Calculated properties

* rhombohedral Ag1 Al1 Cu2 Y4 (R-3m): r²SCAN spectral position of the reflectivity minimum 430 nm, reflectivity at the bottom of the spectral dip 39 %
* tetragonal C1 Cr2 Si2 Y1 (P4/mmm): r²SCAN spectral position of the reflectivity minimum 610 nm, reflectivity at the bottom of the spectral dip 44 %
* Sr2Zn4Ga3Si (P-4m2): r²SCAN spectral position of the reflectivity minimum 600 nm, reflectivity at the bottom of the spectral dip 47 %
* cubic Fe15 Pd1 (Pm-3m): r²SCAN spectral position of the reflectivity minimum 440 nm, reflectivity at the bottom of the spectral dip 49 %
* tetragonal Ce1 Co1 Ge1 (P4/nmm): r²SCAN spectral position of the reflectivity minimum 460 nm, reflectivity at the bottom of the spectral dip 38 %
* tetragonal Ge3 Sr1 (I4/mmm): r²SCAN spectral position of the reflectivity minimum 470 nm, reflectivity at the bottom of the spectral dip 54 %
* cubic Ag1 In1 La2 (Fm-3m): r²SCAN spectral position of the reflectivity minimum 630 nm, reflectivity at the bottom of the spectral dip 53 %
* orthorhombic Au1 Ga1 La1 Zn2 (Imm2): r²SCAN spectral position of the reflectivity minimum 400 nm, reflectivity at the bottom of the spectral dip 35 %
* rhombohedral Ag3 Ca1 Te3 (R-3): r²SCAN+rVV10 spectral position of the reflectivity minimum 700 nm, reflectivity at the bottom of the spectral dip 7 %
* LaZn2Sb2 (P-3m1): r²SCAN+rVV10 spectral position of the reflectivity minimum 400 nm, reflectivity at the bottom of the spectral dip 43 %
* BaTiRuP2 (I-4m2): r²SCAN spectral position of the reflectivity minimum 470 nm, reflectivity at the bottom of the spectral dip 35 %
* monoclinic Ag5 Ge1 Mg6 (P2/m): r²SCAN spectral position of the reflectivity minimum 720 nm, reflectivity at the bottom of the spectral dip 74 %
* CrB-type NbB: r²SCAN spectral position of the reflectivity minimum 420 nm, reflectivity at the bottom of the spectral dip 42 %
* cubic B1 Rh3 Zr1 (Pm-3m): r²SCAN spectral position of the reflectivity minimum 580 nm, reflectivity at the bottom of the spectral dip 44 %
* Ca3Ga4Ge4 (Immm): r²SCAN spectral position of the reflectivity minimum 470 nm, reflectivity at the bottom of the spectral dip 58 %
* hexagonal Cu3 Si1 Ti2 (P63/mmc): r²SCAN spectral position of the reflectivity minimum 500 nm, reflectivity at the bottom of the spectral dip 51 %
* LiLaGe2 (Pnma): r²SCAN spectral position of the reflectivity minimum 720 nm, reflectivity at the bottom of the spectral dip 42 %
* tetragonal Ag1 Hf2 N1 Sc1 (P4/mmm): r²SCAN spectral position of the reflectivity minimum 550 nm, reflectivity at the bottom of the spectral dip 46 %
* monoclinic As2 Te6 Ti1 (C2/m): r²SCAN+rVV10 spectral position of the reflectivity minimum 610 nm, reflectivity at the bottom of the spectral dip 46 %
* monoclinic Al3 Au2 Ca2 Mg1 (Cm): r²SCAN spectral position of the reflectivity minimum 630 nm, reflectivity at the bottom of the spectral dip 49 %
* rhombohedral Ir1 Te1 Y2 (R3m): r²SCAN+rVV10 spectral position of the reflectivity minimum 580 nm, reflectivity at the bottom of the spectral dip 33 %
* tetragonal Ag2 In1 Zr1 (P4mm): r²SCAN spectral position of the reflectivity minimum 550 nm, reflectivity at the bottom of the spectral dip 43 %
* tetragonal Ba2 Cu3 Mg1 Sn4 (P-4m2): r²SCAN spectral position of the reflectivity minimum 540 nm, reflectivity at the bottom of the spectral dip 38 %
* tetragonal C1 Cu1 Ni1 Sc2 (P4/mmm): r²SCAN spectral position of the reflectivity minimum 680 nm, reflectivity at the bottom of the spectral dip 44 %